First-principles data

reaction of the AlN model cluster Al(OH)2(H2O)-NHAl(OH)2(H2O) with HF2⁻ and NH4⁺ in water that breaks the Al–N bond, with 3 extra waters treated explicitly, 1 mol L⁻¹ preassembled etchant, metal first coordinates the incoming group / PBE0-D3(BJ)/SMD//B3LYP-D4 (remark: this method missed its lab check; the metal has fewer neighbors than in many solids, so may react far more easily than its film; the metal may hold too few waters; ωB97M-V's barriers on metals are below measured ones; forms with a further bridge, which can be much lower, were left out) / maximum Gibbs energy rise from the reactants or any minimum to a later transition state at 25 °C 39.8 kJ/mol / log10 k (Eyring, per bond, k in s⁻¹, 25 °C, 1 M preassociated etchant) 5.8
H3O⁺-assisted cleavage of the Si–N bond of Si(NH2)F2-NHSiH3 (a Si3N4 model cluster) by HF in water, 1 M pre-complexed etchant, +3 explicit H2O, associative route / ωB97M-V/SMD//B3LYP-D4 (remark: this method missed its lab check; probably overstates the barrier, as another protonated group would leave first; ωB97M-V's Si-N barriers are far below those from measured etch rates) / Δ‡G at 25 °C (greatest increase from the reactants or any preceding local minimum, counting those off the path) 50.1 kJ/mol / log10 k (Eyring, per bond, k in s⁻¹, 25 °C, 1 M preassociated etchant) 4.0
aqueous oxidation of the Si-Ge bond of SiH-Ge at a corner of a ten-atom cage cut from silicon and capped with H, as on a (111) face, with Si elsewhere (a cluster model of SiGe) by HO2⁻, stepwise oxidative pathway, 1 M etchant, 3 added explicit waters / r2SCAN-D4/SMD//B3LYP-D4 (remark: this method missed its lab check; ωB97M-V's barriers for Ge and SiGe are far above those from measured etch rates) / maximum Gibbs energy rise from the reactants or any minimum to a later transition state at 25 °C 35.1 kJ/mol / lg(k/s⁻¹) per bond from Eyring theory at 25 °C and c(etchant) = 1 mol/L 6.6
wet-etch reaction in which aqueous HF2⁻ breaks the Si-Si bond of silicon modeled as a SiH2(SiH3)-SiH3 cluster, 3 additional explicit water molecules, 1 M etchant, associative mechanism / ωB97M-V/SMD//B3LYP-D4 (remark: this method missed its lab check; rough, as its top isn't a saddle) / maximum Gibbs energy rise from the reactants or any minimum to a later transition state at 25 °C 104.5 kJ/mol / lg(k/s⁻¹) per bond from Eyring theory at 25 °C and c(etchant) = 1 mol/L -5.5 / log k_2 (Eyring, per bond, k_2 in M⁻¹ s⁻¹, 25 °C, infinite dilution) -5.5
aqueous cleavage of the B-N bond of B(OH)2-NHB(NH2)2 (a cluster model of boron nitride) by water (helped by H3PO4), 3 additional explicit water molecules, 1 M etchant, associative pathway, not the lowest path found / r2SCAN-D4/SMD//B3LYP-D4 (remark: this method missed its lab check) / maximum Gibbs energy rise from the reactants or any minimum to a later transition state at 25 °C 46.2 kJ/mol
aqueous cleavage of the Hf-O bond of Hf(OH)3-OY(OH)2(H2O) (a cluster model of doped or mixed HfO2) by water, 3 extra explicit H2O, pure water, hydrolysis reaction / LC-ωPBE-D3(BJ)/SMD//B3LYP-D4 (remark: this method missed its lab check; the metal has fewer neighbors than in many solids, so may react far more easily than its film; the metal may hold too few waters; ωB97M-V's barriers on metals are below measured ones; forms with a further bridge, which can be much lower, were left out) / maximum Gibbs energy rise from the reactants or any minimum to a later transition state at 25 °C 60.9 kJ/mol / log10 of the Eyring rate constant per bond (s⁻¹) in pure water at 25 °C 2.1
breaking of the Si-N bond by HF2⁻(aq) in SiN_x modeled as the cluster Si(NH2)2F-NHSiH3, 2 extra explicit H2O, [etchant] = 1 M, second alternative to the lowest path found, associative / PBE0-D3(BJ)/SMD//B3LYP-D4 (remark: this method missed its lab check; ωB97M-V's Si-N barriers are far below those from measured etch rates) / maximum Gibbs energy rise from the reactants or any minimum to a later transition state at 25 °C 59.0 kJ/mol
Ge-H cleavage reaction between the HF2⁻ anion and SiGe in aqueous media (cluster model: Ge(SiH3)F2-H), 3 additional explicit water molecules, 1 M etchant, associative mechanism / ωB97M-V/SMD//B3LYP-D4 (remark: this method missed its lab check; ωB97M-V's barriers for Ge and SiGe are far above those from measured etch rates) / maximum Gibbs energy rise from the reactants or any minimum to a later transition state at 25 °C 103.8 kJ/mol / lg(k/s⁻¹) per bond from Eyring theory at 25 °C and c(etchant) = 1 mol/L -5.4 / log k_2 (Eyring, per bond, k_2 in M⁻¹ s⁻¹, 25 °C, infinite dilution) -5.4
HF-assisted hydrolysis of the Si–O bond in Si(CH3)(OH)2-OSiH3 (a low-k organosilicate cluster model) in aqueous solution, microsolvated by 3 additional H2O, c(etchant) = 1 mol/L, direct path without an adduct / r2SCAN-D4/SMD//B3LYP-D4 (remark: this method missed its lab check) / maximum Gibbs energy rise from the reactants or any minimum to a later transition state at 25 °C 83.0 kJ/mol / lg(k/s⁻¹) per bond from Eyring theory at 25 °C and c(etchant) = 1 mol/L -1.8
In(OH)2(H2O)-PH2 + HO2⁻ reaction in aqueous solution (In–P bond oxidation, InP cluster model), stepwise oxidative pathway, 1 M etchant, 3 added explicit waters / PBE0-D3(BJ)/SMD//B3LYP-D4 (remark: this method missed its lab check; B3LYP-D4 and ωB97M-V disagree, so the saddle may be misplaced; the metal has fewer neighbors than in many solids, so may react far more easily than its film; the metal may hold too few waters; ωB97M-V's barriers on metals are below measured ones) / maximum Gibbs energy rise from the reactants or any minimum to a later transition state at 25 °C 94.3 kJ/mol / lg(k/s⁻¹) per bond from Eyring theory at 25 °C and c(etchant) = 1 mol/L -3.7
aqueous cleavage of the Si-O bond of SiF3-OB(OH)3⁻ (a cluster model of borosilicate glass) by water (helped by H3PO4), 3 additional explicit water molecules, 1 M etchant, associative pathway, not the lowest path found / ωB97M-V/C-PCM//B3LYP-D4 (remark: this method missed its lab check; rough, as a constrained structure stands in for a saddle) / maximum Gibbs energy rise from the reactants or any minimum to a later transition state at 25 °C 38.9 kJ/mol
Si–Si bond oxidation in Si(SiH3)F2-SiH3 (Si cluster model) by aqueous ClO⁻, 3 additional explicit waters, etchant concentration 1 mol L⁻¹, via a stepwise oxidation mechanism, not the lowest route located / PBE0-D3(BJ)/SMD//B3LYP-D4 (remark: this method missed its lab check) / maximum Gibbs energy rise from the reactants or any minimum to a later transition state at 25 °C 39.0 kJ/mol
Y–O bond cleavage in YCl2(H2O)-OY(OH)2(H2O) (a cluster model of Y2O3) by H3PO4 in aqueous solution, 3 additional explicit water molecules, 1 M etchant, pathway in which the metal first binds the incoming group / ωB97M-V/SMD//B3LYP-D4 (remark: this method missed its lab check; the metal has fewer neighbors than in many solids, so may react far more easily than its film; the metal may hold too few waters; ωB97M-V's barriers on metals are below measured ones; forms with a further bridge, which can be much lower, were left out) / maximum Gibbs energy rise from the reactants or any minimum to a later transition state at 25 °C 48.2 kJ/mol / lg(k/s⁻¹) per bond from Eyring theory at 25 °C and c(etchant) = 1 mol/L 4.3
hydrolysis of the Ga–P bond in the GaP cluster model Ga(OH)2(H2O)-PH2 by H2O in aqueous solution, no further explicit waters, etchant at 1 mol/L, hydrolysis / PBE0-D3(BJ)/SMD//B3LYP-D4 (remark: this method missed its lab check; the metal has fewer neighbors than in many solids, so may react far more easily than its film; the metal may hold too few waters; ωB97M-V's barriers on metals are below measured ones) / maximum Gibbs energy rise from the reactants or any minimum to a later transition state at 25 °C 69.3 kJ/mol / log10 of the Eyring rate constant per bond (s⁻¹) in pure water at 25 °C 0.7
Si–C bond cleavage in the SiC or SiCO cluster model Si(OH)2F-CH2SiH3 by HF in aqueous solution, 3 additional explicit water molecules, 1 M etchant, associative pathway, not the lowest path found / LC-ωPBE-D3(BJ)/SMD//B3LYP-D4 (remark: this method missed its lab check) / maximum Gibbs energy rise from the reactants or any minimum to a later transition state at 25 °C 156.7 kJ/mol
Si–N bond scission in aqueous Si(NH2)3-NHCH3, a molecular model of SiCN, by H2O with the aid of H3PO4, 3 additional explicit water molecules, 1 M etchant, associative pathway, not the lowest path found / ωB97M-V/C-PCM//B3LYP-D4 (remark: this method missed its lab check; ωB97M-V's Si-N barriers are far below those from measured etch rates) / maximum Gibbs energy rise from the reactants or any minimum to a later transition state at 25 °C 53.2 kJ/mol
the aqueous cleavage of the Si-Ge bond of SiHF2-GeH3 (a cluster model of SiGe) by OH⁻, 3 further explicit waters, etchant at 1 mol/L, associative path / ωB97M-V/C-PCM//B3LYP-D4 (remark: this method missed its lab check; rough, as its top isn't a saddle; ωB97M-V's barriers for Ge and SiGe are far above those from measured etch rates) / maximum Gibbs energy rise from the reactants or any minimum to a later transition state at 25 °C 39.8 kJ/mol / lg(k/s⁻¹) per bond from Eyring theory at 25 °C and c(etchant) = 1 mol/L 5.8
aqueous cleavage of the Si-H bond of SiH(SiH3)2-H (a cluster model of silicon) by HO2⁻ (keeping its O-O bond), 3 additional explicit water molecules, 1 M etchant, associative mechanism / LC-ωPBE-D3(BJ)/SMD//B3LYP-D4 (remark: this method missed its lab check) / maximum Gibbs energy rise from the reactants or any minimum to a later transition state at 25 °C 78.5 kJ/mol / lg(k/s⁻¹) per bond from Eyring theory at 25 °C and c(etchant) = 1 mol/L -1.0
B–O bond cleavage in B(OH)2-OSi(OH)3 (a borosilicate glass cluster model) by OH⁻ in aqueous solution, 3 additional explicit water molecules, 1 M etchant, associative mechanism / DLPNO-CCSD(T)/CBS//B3LYP-D4 plus ωB97M-V/SMD solvation (remark: this method missed its lab check) / maximum Gibbs energy rise from the reactants or any minimum to a later transition state at 25 °C 49.2 kJ/mol / lg(k/s⁻¹) per bond from Eyring theory at 25 °C and c(etchant) = 1 mol/L 4.2
wet-etch reaction in which aqueous OH⁻ breaks the Si-Si bond of silicon modeled as a Si(OH)3-SiH3 cluster, 2 additional explicit water molecules, 1 M etchant, associative mechanism / LC-ωPBE-D3(BJ)/SMD//B3LYP-D4 (remark: this method missed its lab check) / maximum Gibbs energy rise from the reactants or any minimum to a later transition state at 25 °C 48.1 kJ/mol / lg(k/s⁻¹) per bond from Eyring theory at 25 °C and c(etchant) = 1 mol/L 4.4
Si–O bond cleavage in the silicon oxynitride cluster model Si(NHSiH3)(OSiH3)(OH)-OSiH3 by HF together with H3O⁺ in aqueous solution, explicit solvation by 3 extra waters, 1 molar etchant in preassociated form, associative channel, distinct from the lowest channel identified / LC-ωPBE-D3(BJ)/SMD//B3LYP-D4 (remark: this method missed its lab check) / maximum Gibbs energy rise from the reactants or any minimum to a later transition state at 25 °C 48.9 kJ/mol
F⁻-mediated splitting of SiF3-OSi(OSiH3)3 (SiO2 model cluster) at its Si–O bond under aqueous conditions, 3 extra explicit H2O, [etchant] = 1 M, second alternative to the lowest path found, associative / LC-ωPBE-D3(BJ)/SMD//B3LYP-D4 (remark: this method missed its lab check; rough, as a constrained structure stands in for a saddle) / maximum Gibbs energy rise from the reactants or any minimum to a later transition state at 25 °C 46.9 kJ/mol
Ge-Si bond breaking by OH⁻(aq) in SiGe modeled as a Ge(GeH3)(SiH3)(OH)-SiH3 cluster, explicit solvation by 3 further H2O, 1 mol dm⁻³ etchant, direct mechanism involving no adduct, as an alternative to the lowest route found / ωB97M-V/SMD//B3LYP-D4 (remark: this method missed its lab check; rough, as a constrained structure stands in for a saddle; ωB97M-V's barriers for Ge and SiGe are far above those from measured etch rates) / maximum Gibbs energy rise from the reactants or any minimum to a later transition state at 25 °C 88.3 kJ/mol
Si-O bond breaking by OH⁻(aq) in SiO2 modeled as a Si(OH)3-OSi(OH)3 cluster, 3 additional explicit water molecules, 1 M etchant, associative pathway, not the lowest path found / LC-ωPBE-D3(BJ)/SMD//B3LYP-D4 (remark: this method missed its lab check) / maximum Gibbs energy rise from the reactants or any minimum to a later transition state at 25 °C 58.2 kJ/mol
Ge-Si bond breaking by HF2⁻(aq) in SiGe modeled as a Ge(OH)2F-SiH3 cluster, 3 additional explicit water molecules, 1 M etchant, associative pathway, not the lowest path found / PBE0-D3(BJ)/SMD//B3LYP-D4 (remark: this method missed its lab check; ωB97M-V's barriers for Ge and SiGe are far above those from measured etch rates) / maximum Gibbs energy rise from the reactants or any minimum to a later transition state at 25 °C 160.1 kJ/mol
aqueous Si-O bond scission in Si(CH3)(OH)2-OSiH3 (low-k OSG cluster model) by 2 HF, explicit solvation by 3 extra waters, 1 molar etchant in preassociated form, associative channel, distinct from the lowest channel identified / PBE0-D3(BJ)/SMD//B3LYP-D4 (remark: this method missed its lab check) / maximum Gibbs energy rise from the reactants or any minimum to a later transition state at 25 °C 77.5 kJ/mol
the aqueous cleavage of the Si-O bond of Si(OH)2-O in the ring Si(OH)2O(SiH2O)2 (a cluster model of strained SiO2) by OH⁻, 3 further explicit waters, etchant at 1 mol/L, associative path / PBE0-D3(BJ)/SMD//B3LYP-D4 (remark: this method missed its lab check) / maximum Gibbs energy rise from the reactants or any minimum to a later transition state at 25 °C 60.9 kJ/mol / lg(k/s⁻¹) per bond from Eyring theory at 25 °C and c(etchant) = 1 mol/L 2.1
Si-O bond breaking by acid hydrolysis (H3O⁺, aqueous) in the SiF3-OSiH3 cluster model of SiO2, 3 additional explicit water molecules, 1 M etchant, associative mechanism / ωB97M-V/SMD//B3LYP-D4 (remark: this method missed its lab check; probably too high, as the hydronium must stay beside the bond) / maximum Gibbs energy rise from the reactants or any minimum to a later transition state at 25 °C 67.0 kJ/mol / lg(k/s⁻¹) per bond from Eyring theory at 25 °C and c(etchant) = 1 mol/L 1.1 / log k_2 (Eyring, per bond, k_2 in M⁻¹ s⁻¹, 25 °C, infinite dilution) 1.1
aqueous cleavage of the Si-O bond of Si(CH=CH2)(OH)2-OSiH3 (a cluster model of a low-k film or a silane's monolayer) by OH⁻, 3 additional explicit water molecules, 1 M etchant, associative mechanism / ωB97M-V/SMD//B3LYP-D4 (remark: this method missed its lab check) / maximum Gibbs energy rise from the reactants or any minimum to a later transition state at 25 °C 54.0 kJ/mol / lg(k/s⁻¹) per bond from Eyring theory at 25 °C and c(etchant) = 1 mol/L 3.3 / log k_2 (Eyring, per bond, k_2 in M⁻¹ s⁻¹, 25 °C, infinite dilution) 5.2
aqueous cleavage of the B-N bond of B(OH)2-NHB(NH2)2 (a cluster model of boron nitride) by acid hydrolysis with H3O⁺, 3 additional explicit water molecules, 1 M etchant, associative mechanism / PBE0-D3(BJ)/SMD//B3LYP-D4 (remark: this method missed its lab check) / maximum Gibbs energy rise from the reactants or any minimum to a later transition state at 25 °C 50.9 kJ/mol / lg(k/s⁻¹) per bond from Eyring theory at 25 °C and c(etchant) = 1 mol/L 3.9
Si-Si oxidation step for Si in NH3/H2O2/H2O solution (cluster model: Si(SiH3)2(OH)-SiH3), 3 additional explicit water molecules, 1 M preassociated etchant, stepwise oxidation / ωB97M-V/C-PCM//B3LYP-D4 (remark: this method missed its lab check) / maximum Gibbs energy rise from the reactants or any minimum to a later transition state at 25 °C 57.9 kJ/mol / log10 k (Eyring, per bond, k in s⁻¹, 25 °C, 1 M preassociated etchant) 2.6
aqueous cleavage of the Si-N bond of SiF2-NH in the ring SiF2NH(SiH2NH)2 (a cluster model of silicon nitride) by water, neat H₂O, associative path, 3 added explicit H₂O / r2SCAN-D4/SMD//B3LYP-D4 (remark: this method missed its lab check; ωB97M-V's Si-N barriers are far below those from measured etch rates) / maximum Gibbs energy rise from the reactants or any minimum to a later transition state at 25 °C 52.5 kJ/mol / log10 of the Eyring rate constant per bond (s⁻¹) in pure water at 25 °C 3.6